Simulation summary

* Cu8Mn7O16Sn (space group P-1): r2SCAN+U bulk modulus K 130 GPa
* Cs2F6Hf (0001) surface (space group P-3m1): r2SCAN+rVV10 surface formation energy 0.25 J m⁻²
* BaMg12Cd3Te16 (space group I-43m): HSEsol ΔE_f -0.95 eV per atom
* Bi2WO6 (space group C2/m): HSE06+D3 total magnetic moment per atom 0.00 Bohr magnetons per atom